At the PBEsol (partly with r2SCAN force constants) + T-matrix and Boltzmann transport level, a substitutional Ti atom (Ti(C)) in C in Fd-3m (1 × 10²⁰ neutral defects per cubic centimeter) (remark: the same calculation in r2SCAN missed its lab check; from a small supercell, whose images affect the defect strongly) shows a lattice thermal conductivity (LTC) at T = 200 K of 1070 W/m-K, a lattice thermal conductivity (LTC) at T = 400 K of 456 W/m-K and a lattice thermal conductivity (LTC) at T = 600 K of 381 W/m-K. According to r2SCAN + T-matrix and Boltzmann transport, Mg-site Ni (Ni(Mg)) in MgO (1×10^20 uncharged defects per cm³, each with 2 unpaired electrons) (remark: this method missed its lab check; leaves out scattering by the defect's spin or reorientation) has a lattice thermal conductivity (LTC) at T = 200 K of 69.7 W/m-K, a lattice thermal conductivity (LTC) at T = 400 K of 34.2 W/m-K and a lattice thermal conductivity (LTC) at T = 600 K of 22.0 W/m-K. According to HSE06 (partly with r2SCAN force constants) + T-matrix and Boltzmann transport, Si-site Ti (Ti(Si)) in 3C-SiC (1 × 10²⁰ neutral defects per cubic centimeter) (remark: the same calculation in r2SCAN missed its lab check; may not be converged in the phonon mesh; from a small supercell, whose images affect the defect strongly) has a lattice thermal conductivity (LTC) at T = 200 K of 442 W/m-K, a lattice thermal conductivity (LTC) at T = 400 K of 221 W/m-K and a lattice thermal conductivity (LTC) at T = 600 K of 152 W/m-K. According to PBEsol (partly with r2SCAN force constants) + T-matrix and Boltzmann transport, Si-site Sn (Sn(Si)) in zincblende GeSi (ordered cell, neutral defect density 1e20 cm⁻³) (remark: the same calculation in r2SCAN missed its lab check; the real, disordered material conducts heat much less well) has a lattice thermal conductivity (LTC) at T = 200 K of 68.5 W/m-K, a lattice thermal conductivity (LTC) at T = 400 K of 38.6 W/m-K and a lattice thermal conductivity (LTC) at T = 600 K of 27.7 W/m-K. According to PBEsol (partly with r2SCAN force constants) + T-matrix and Boltzmann transport, Al-site In (In(Al)) in alpha-Al2O3 (charge state -2, off-center In, free-carrier scattering neglected, defect concentration 1×10²⁰ cm⁻³, directionally averaged) (remark: the same calculation in r2SCAN missed its lab check on dopants that give free carriers; the defect's scattering is probably a little low; may not be converged in the phonon mesh) has a lattice thermal conductivity (LTC) at T = 200 K of 36.2 W/m-K, a lattice thermal conductivity (LTC) at T = 400 K of 18.2 W/m-K and a lattice thermal conductivity (LTC) at T = 600 K of 12.8 W/m-K. At the r2SCAN + T-matrix and Boltzmann transport level, Al-site Fe (Fe(Al)) in AlAs (1×10^20 uncharged defects per cm³, each with 5 unpaired electrons) (remark: this method missed its lab check; leaves out scattering by the defect's spin or reorientation) shows a lattice thermal conductivity (LTC) at T = 200 K of 77.7 W/m-K, a lattice thermal conductivity (LTC) at T = 400 K of 42.5 W/m-K and a lattice thermal conductivity (LTC) at T = 600 K of 29.1 W/m-K. At the HSE06 (partly with r2SCAN force constants) + T-matrix and Boltzmann transport level, Se on P's site in zinc-blende InP in F-43m (charge +1, no free-carrier scattering, 1e20 defects/cm³) (remark: the same calculation in r2SCAN missed its lab check on dopants that give free carriers; the defect's scattering is probably a little low) shows a lattice thermal conductivity (LTC) at T = 200 K of 54.3 W/m-K, a lattice thermal conductivity (LTC) at T = 400 K of 29.2 W/m-K and a lattice thermal conductivity (LTC) at T = 600 K of 19.6 W/m-K. According to r2SCAN + T-matrix and Boltzmann transport, Ga-site vanadium in GaInZnO4 in R3m (ordered structure, charge state +2, phonon-carrier scattering neglected, defect concentration 1×10²⁰ cm⁻³, directionally averaged) (remark: this method missed its lab check on dopants that give free carriers; the defect's scattering is probably a little low; the real, disordered material conducts heat much less well) has a lattice thermal conductivity (LTC) at T = 200 K of 37.9 W/m-K, a lattice thermal conductivity (LTC) at T = 400 K of 16.1 W/m-K and a lattice thermal conductivity (LTC) at T = 600 K of 10.3 W/m-K. According to PBEsol (partly with r2SCAN force constants) + T-matrix and Boltzmann transport, a substitutional Rh atom (Rh(Si)) in Si (1E20 defects/cc, defect charge +1, free-carrier scattering off) (remark: the same calculation in r2SCAN missed its lab check on dopants that give free carriers; from a small supercell, whose images affect the defect strongly) has a lattice thermal conductivity (LTC) at T = 200 K of 91.5 W/m-K, a lattice thermal conductivity (LTC) at T = 400 K of 50.3 W/m-K and a lattice thermal conductivity (LTC) at T = 600 K of 35.3 W/m-K. At the PBEsol (partly with r2SCAN force constants) + T-matrix and Boltzmann transport level, an interstitial O atom (O(i)) in GaP (1 × 10²⁰ neutral defects per cubic centimeter) (remark: the same calculation in r2SCAN missed its lab check; rough, as an atom is too loosely held to be harmonic) shows a lattice thermal conductivity (LTC) at T = 200 K of 73.6 W/m-K, a lattice thermal conductivity (LTC) at T = 400 K of 39.4 W/m-K and a lattice thermal conductivity (LTC) at T = 600 K of 26.7 W/m-K.